Computed values

According to harmonic transition-state theory on rev-vdW-DF2, the dissociation of adsorbed MoOCl4 into adsorbed MoOCl3 and Cl on Al-precovered Mo(110) (14.3 Al atoms per nm²) (1.12 nm² of surface per periodic cell) (remark: this method missed its lab check on clean surfaces' barriers; may be too fast, as any rise to the separated fragments isn't counted) has a log10 of the reactive uptake coefficient per gas-surface collision at T = 300 °C of 0.0.
According to ωB97M-V/SMD//B3LYP-D4, the earliest first-order saddle point in the aqueous F⁻ cleavage of the Si-Si linkage of Si(SiH3)F2-SiH3, a cluster representing silicon (6 further explicit waters, etchant at 1 mol/L, associative path; at this point: Si-F forms and Si-O forms) has a Si–Si(leaving group) Wiberg bond index of 0.89, a central Si atomic charge (IAO) of 1.19 e and a q_IAO(leaving Si) of 0.28 e.
At the r2SCAN with half a core hole level, an O atom (neighbours Ga at 1.82 Å (which has 4 O), Zn at 1.86 Å (3 O), Zn at 1.88 Å (3 O); 3.32 Å from the defect) at an O vacancy (charge 0; the missing O was bonded to 1 In, 1 Ga and 1 Zn; nearest metals In at 1.7 Å, Ga at 1.7 Å, Zn at 2.4 Å, Ga at 3.0 Å and Zn at 3.7 Å) in a-InGaZnO4 at a low density of 4.75 g/cm³ (broadening of 1 eV, energy axis shifted so the ZnO peak matches experiment) (remark: such values missed their lab check; a learned potential made the glass) shows an O K-edge onset energy (σ = 0.25 Mb) of 532.73 eV, a normalized first moment of the O K-edge XAS spectrum over 528–548 eV of 539.18 eV, a position of the 1st of 2 absorption peaks at the O K edge of 537.0 eV and an energy of the 2nd of 2 peaks in the O K-edge XANES of 542.9 eV.
According to r2SCAN on HSE06 geometries, the magnesium-silicon pair (Mg_Si–Si_C) in 4H-silicon carbide (space group P63mc) (4H polytype, charge +3, spin 1/2, on the quasi-cubic site of C and the quasi-cubic site of Si, about Cs symmetry, nucleus: Mg with 3 C at 2.15 to 2.52 Å and 3 Si at 2.37 to 2.39 Å, part of the defect, 2.37 Å from the atom with the most spin) has a ∫(ρ↑ − ρ↓) dV over the atom's Voronoi cell of 0.132 electrons.